Computed values

r²SCAN + T-matrix and Boltzmann transport predicts that P on O's site in ZnInGaO4 in R3m (ordered model, (3 Ga + 1 Zn)-coordinated O site, charge -1, no free-carrier scattering, 1e20 defects/cm³, 300 K, relaxation-time approximation) (remark: this method missed its lab check on dopants that give free carriers; the defect's scattering is probably a little low; the real, disordered material conducts heat much less well) has a phonon MFP at 50% thermal conductivity accumulation of 220 nm.